DFT results

| Compound | Case | Functional | Tungsten-chlorine distance in the transition-state geometry, for the bond that forms [Å] | W–Cl separation at the saddle point (shortest of 3 bonds broken in the reaction) [Å] | Length of the longest of 3 scissile W-Cl bonds in the transition-state geometry [Å] | Lower limit of the imaginary vibrational frequency at the transition state [1/cm] |
|---|---|---|---|---|---|---|
| W(110) with a terrace Cl coverage of 0.9 nm⁻² | etch step *WOCl + *Cl → WOCl2(g) (the W is an adatom, and takes Cl from the terrace), A = 1.13 nm² per surface cell | r²SCAN+rVV10 | 2.43 | 4.13 | 6.26 | 96 |